Computed values

Compound  Case  Functional  Remark  Soft phonon frequency for polarization along a [cm^-1]  Soft-mode frequency along the b axis [cm^-1]  Frequency of the soft mode polarized along c [cm^-1]  Soft-mode share of the a-axis lattice permittivity  Soft-mode fraction of the ionic dielectric tensor component ε$_{ion}$,bb  c-axis soft-mode contribution normalized to the c-axis ionic dielectric constant
Er-substituted CaTiO$_{3}$ perovskite (2 Er replacing Ti, 1 O vacancy, 8-f.u. cell)  stress-free P1 cell, most stable ordering found, pseudocubic frame with a ≤ b ≤ c  DFT (LDA)  the same calculation in r2SCAN+rVV10 missed its lab check; the cell is polar, so this may be a frozen ferroelectric's response  121  82  77  0.08  0.07  0.07
anatase TiO2 with 3 Ta for Ti and 1 Li for Ti in 16 formula units  lowest arrangement found, stress-free, space group Pmm2, the ideal anatase cell's axes a ≤ b  DFT-PBEsol  the same calculation in r2SCAN+rVV10 missed its lab check; the cell is polar, so this may be a frozen ferroelectric's response  113  41  266  0.11  0.33  0.17
Ruddlesden-Popper phase Sr$_{4}$Ti$_{3}$O$_{10}$ with 2 Zr substituted for Ti in a cell of 2 formula units  lowest-energy arrangement found, stress-free, space group P21/c, axes of the ideal Ruddlesden-Popper cell with a ≤ b  DFT (LDA)  the same calculation in r2SCAN+rVV10 missed its lab check; the Ruddlesden-Popper cell can't hold tilts that may lower it  77  77  191  0.11  0.11  0.16
a (111) superlattice of perovskite SrTiO3 and BaZrO3  1 and 1 cation planes in turn, stress-free, space group I-4, pseudocubic axes a ≤ b ≤ c  r2SCAN+rVV10  this method missed its lab check; its symmetry isn't settled; omits the quantum motion that keeps real SrTiO3 non-polar  20  20  111  0.46  0.46  0.36